Calculations on PbSiGe2 (P1) with DFT-PBEsol yield a calculated electronic band gap of 0.00 eV.